Computed values

[BEEF-vdW] Pd2Cu7 [P-31m], (11-20) surface, 6.8 Å film (remark: doubtful: it includes the strain energy of another functional's geometry): E_surf = 1.42 J m-2
[HSE] PtAl₄Si [P4/mmm, tetragonal], neutral platinum on the aluminum site, 24-atom cell: density of states N(E) averaged over approximately E_F ± 0.4 eV = 0.259 states/eV per atom
[HSE] CoAsTe [P213], (001) surface, 5.9 Å film: calculated band gap = 1.12 eV
[HISS] CdZn2S3 [R3m]: calculated direct gap E_g,dir = 3.135 eV
[r2SCAN+SOC] Ba₂Pd₆SiP [R-3m, rhombohedral], neutral carbon interstitial, 30-atom cell: density of states N(E) averaged over approximately E_F ± 0.4 eV = 0.322 states/eV per atom
[HSE12s] BaZnIn4 [Cmcm], (110) surface, 4.5 Å film: calculated band gap = 0.00 eV
[HSE] MnFe₃PtPd(110) slab [Pmm2, orthorhombic], 6.4 Å film: net magnetization = 2.45 μB per atom
[r²SCAN] Bi4P4TeS3 [Pm] (remark: doubtful: it includes the strain energy of another functional's geometry): energy of mixing ΔE_mix (reference states: BiPTe and BiPS, both in space group Pnma) = 22.49 meV atom⁻¹
[r²SCAN] InGaAl₂P₂SbAs [Cm, monoclinic]: ΔH_f = -0.39 eV atom⁻¹
[GGA-PBEsol] Ba₂MgZn₃Ga₄ [C222, orthorhombic], gold on the zinc site (5-fold site), 1 in 9: density of states N(E) averaged over approximately E_F ± 0.4 eV = 0.531 states/eV per atom
[EAM (force field)] Ti5Pt4Pd [P4/mmm]: wavenumber of the lowest-lying optical phonon at the Brillouin zone centre (negative if imaginary) = 33.60 cm^-1
[GGA-PBEsol] La₂Zn₃AlGe₄ [P-4m2, tetragonal]: bulk elastic modulus = 79 GPa
[PET-MAD-S 1.6 (machine-learned potential)] Zr2TaGe6 [C222], (001) surface, 6.9 Å film: E_surf = 1.47 J m-2
[HSE] Mg₃Y₃Ir₂Au, (10-10)-oriented film, about 13 Å thick (on the ordered crystal's own axes): density of states N(E) averaged over approximately E_F ± 0.2 eV = 0.511 states/eV per atom
[r²SCAN] L12 MnNi₃ [Pm-3m, cubic], vanadium on the nickel site, 1 in 24 (remark: doubtful): density of states N(E) averaged over approximately E_F ± 0.4 eV = 0.639 states/eV per atom, spin polarisation in the vicinity of the Fermi level = -29.55 %, total magnetic moment per cell = 41.09 μB, largest local spin magnetic moment μ_spin = 3.618 μB
[HSE] Pd₂AuZn₃ [P4/mmm, tetragonal], silver on the palladium site, 25% Ag: density of states N(E) averaged over approximately E_F ± 0.4 eV = 0.262 states/eV per atom
[GGA-PBEsol] In₂Ga₂PSb₃ [P3m1, trigonal]: stiffness matrix element C44 = 21.29 GPa, Poisson's ratio ν_H in the Hill approximation = 0.283, Vickers hardness (empirical model) = 3.904 GPa, polycrystalline longitudinal sound velocity = 3.963 km s⁻¹, polycrystalline shear wave velocity = 2.179 km s⁻¹, Debye temperature from elastic constants = 234.9 K
[HISS] Pd₅Ag₂(001) slab [C2/c, monoclinic], 10.7 Å film (remark: doubtful: it includes the strain energy of another functional's geometry): E_surf = 1.40 J m-2
[GGA-PBEsol] MgAgInSe₃ [Cm, monoclinic]: Debye temperature from elastic constants = 185.6 K
[GGA-PBEsol] AgAuCuGa₂ [Fmm2, orthorhombic] (remark: doubtful: it relaxed to a cell whose proportions differ from the given one's by over 8%): calculated band gap = 0.00 eV
[r²SCAN] Sc4Ru2NiGa [R-3m], Y substituting for Sc (next to 3 Ga, 1 Ni, 4 Ru and 6 Sc), 1 in 16: density of states N(E) averaged over approximately E_F ± 0.4 eV = 0.501 states/eV per atom
[PBEsol+D3] RbKSb2S4 [C2], neutral Rb vacancy, 32-atom cell: calculated largest gap near E_F = 1.473 eV, calculated energy of the lowest unoccupied state relative to the highest occupied state = 0.000 eV
[HSE] CsZnInP₂ [C2/m, monoclinic]: V/N = 28.7 Å3/atom
[HSE] NbWB(100) slab [Cmcm, orthorhombic], 4.9 Å film (remark: doubtful: it includes the strain energy of another functional's geometry): E_surf = 4.36 J m-2